Calculated properties

V3As2O9 (space group P4bm, tetragonal) was studied in r2SCAN+U+rVV10, where its one-dimensional rms displacement of V atoms at 298 K equals 0.075 Å, its one-dimensional rms displacement of As atoms at 298 K equals 0.079 Å and its one-dimensional rms displacement of O atoms at 298 K equals 0.096 Å. Within r²SCAN, MgGaCrS4 (space group Imma, orthorhombic) is found to have a one-dimensional rms displacement of Mg atoms at 298 K of 0.093 Å, a one-dimensional rms displacement of Ga atoms at 298 K of 0.096 Å, a one-dimensional rms displacement of Cr atoms at 298 K of 0.078 Å and a one-dimensional rms displacement of S atoms at 298 K of 0.085 Å. LiNbO3-type manganese metastannate was studied in r2SCAN+U, where its one-dimensional rms displacement of Mn atoms at 298 K equals 0.077 Å, its one-dimensional rms displacement of Sn atoms at 298 K equals 0.056 Å and its one-dimensional rms displacement of O atoms at 298 K equals 0.077 Å. Pd3(AsO4)2 (space group P-1) was studied in r²SCAN, where its one-dimensional rms displacement of Pd atoms at 298 K equals 0.091 Å, its one-dimensional rms displacement of As atoms at 298 K equals 0.089 Å and its one-dimensional rms displacement of O atoms at 298 K equals 0.113 Å. Within r2SCAN+rVV10, BaMgS2 (space group Pmmn, orthorhombic) is found to have a one-dimensional rms displacement of Ba atoms at 298 K of 0.103 Å, a one-dimensional rms displacement of Mg atoms at 298 K of 0.096 Å and a one-dimensional rms displacement of S atoms at 298 K of 0.100 Å. Within r2SCAN+rVV10, ZnAl2Te2Se2 (space group P1, triclinic) is found to have a one-dimensional rms displacement of Zn atoms at 298 K of 0.118 Å, a one-dimensional rms displacement of Al atoms at 298 K of 0.105 Å, a one-dimensional rms displacement of Te atoms at 298 K of 0.103 Å and a one-dimensional rms displacement of Se atoms at 298 K of 0.104 Å. Within r²SCAN, Nd4Si3S12 (space group R3c, rhombohedral) is found to have a one-dimensional rms displacement of Nd atoms at 298 K of 0.113 Å, a one-dimensional rms displacement of Si atoms at 298 K of 0.091 Å and a one-dimensional rms displacement of S atoms at 298 K of 0.108 Å. SrAuF4 (space group I4/mcm, tetragonal) was studied in r²SCAN, where its one-dimensional rms displacement of Sr atoms at 298 K equals 0.095 Å, its one-dimensional rms displacement of Au atoms at 298 K equals 0.093 Å and its one-dimensional rms displacement of F atoms at 298 K equals 0.125 Å.